Simulation summary

Compound & Symmetry & Method & Heat of formation [eV/atom] & measured \\
\hline
Ba6GeO2 & C2/m & r²SCAN+rVV10 & -1.42 & - \\
K4EuGe2Se6 & C2, No. 5 & r²SCAN+rVV10 & -1.26 & - \\
Pd5TlSb & P4/mmm, No. 123 & r²SCAN & -0.37 & - \\
NiRh4Pt5 & Pmmm, No. 47 & r²SCAN & -0.04 & - \\
Tl3Sc2VS6 & C2/m, No. 12 & r²SCAN & -1.35 & - \\
Sr3CaNi & Pm-3m & r²SCAN & 0.06 & - \\
CaF2 & P-62m & r²SCAN & -4.20 & CaF2 (fluorspar, Fm-3m): formation enthalpy = -4.194 eV/atom \\
Y2CrO5 & Pnma, No. 62 & r²SCAN+U & -3.28 & - \\
C12H18N2O2 & P21/c, No. 14 & r²SCAN+rVV10 & -0.24 & - \\
chervetite (lead pyrovanadate) & - & r²SCAN & -2.19 & formation enthalpy = -509.9 kcal/mol (powder, 298.15 K, from the elements, solution calorimetry) \\
ordered Hg0.5Zn0.5Te & Pmn21, No. 31 & r²SCAN+rVV10 & -0.33 & - \\
FeTa2S4 & P-3m1, No. 164 & r²SCAN+rVV10 & -1.03 & - \\
Ni3Al2B2 & Cmmm & r²SCAN & -0.38 & - \\
ErIrSi & Pnma, No. 62 & r²SCAN & -1.19 & - \\
C18H10ClN3O3 & P-1, No. 2 & r²SCAN+rVV10 & -0.05 & - \\
Y3InTe6 & Cmc21 & r²SCAN+rVV10 & -1.32 & - \\